DFT results

5-atom Rh cluster on α-cristobalite SiO2(101) with 4.9 Cl per 100 Å² (lowest-energy isomer identified, without surface reaction) was studied in r2SCAN+rVV10 (remark: this method missed its lab check; may include a change of the surface itself; rests on an intact structure that is metastable against reacting with the surface), where its −E_form per atom of the adsorbed cluster, relative to isolated adatoms (positive = stable) equals 1.59 eV, its energy required to detach a single atom from the cluster onto the bare surface as an isolated adatom equals 2.44 eV, its E_f/atom, referenced to the bulk metal equals 2.75 eV, its binding energy per atom relative to free atoms (positive = bound) equals 3.04 eV and its energy to split into supported clusters of 3 and 2 atoms equals 4.44 eV.